| Formula | Space group | Theory | Remark | Hole mass (harmonic mean over directions) [m_e] |
|---|---|---|---|---|
| KYHf2O6 | I-42m | AM05 | - | 1.211 |
| cubic boron arsenide | - | GGA-PBEsol | - | 0.229 |
| SnPbCs₄Se₆ | No. 8 | GGA-PBE | doubtful | 1.919 |
| Cd₄SeTe₃ | No. 25 | WC | - | 0.124 |